* triclinic TaNbO5 in P1, point defect Ti(Ta) (site 3 of 3), 1/6 substitution: PBE net spin moment of the cell 0.978 μB, largest spin moment on one atom 0.103 μB
* layered α-lithium metaaluminate (11-20), 7.0 Å thick film: PBEsol electron affinity 2.39 eV